Compound; Symmetry; Case; Functional; Thermopower at n = 10¹⁹ cm⁻³ and T = 600 K with a scattering rate proportional to the density of states [μV/K]; Seebeck coefficient α at n_h = 10¹⁹ cm⁻³ and T = 600 K with relaxation time τ ∝ 1/DOS [μV/K]
K2Ni3Se4; Fddd; temperature: 600, doping: 19; scattering in proportion to the density of states in r2SCAN with spin-orbit coupling; -470; 473